Crystal; Space group; System; Functional; EA [eV]
diamond cubic Si; Fd-3m; (111) surface, 15.8 Å film, hydrogen-capped; r2SCAN; 3.77
Hf3ZrS8; -; sheet; PBE; 5.19